First-principles data

Q: What does mBEEF give for the (11-20) surface of HgZnS2 [R3m] (4.0 Å film)?
A: The E_vac − E_CBM is 4.05 eV.